SrPb3 [Pm-3m, No. 221], r2SCAN structure | PBEsol (remark: the lattice has imaginary phonons at 295 K in one or more functionals) | ρ₀λ product (constant mean free path approximation) 24.0 ×10⁻¹⁶ Ω m²